compound, system, method, remark, net unpaired spin on all silver atoms combined [electrons], net unpaired spin on all hydrogen atoms combined [electrons], net unpaired spin on all oxygen atoms combined [electrons], net unpaired spin on all zinc atoms combined [electrons]
zinc(II) oxide, "Ag incorporated on the Zn sublattice paired with interstitial H, spin-1/2 center with charge +1, near-Cs symmetry", DD-PBE0 on HSE06 geometries, sensitive to the k-mesh, 0.39, -0.01, 0.60, 0.02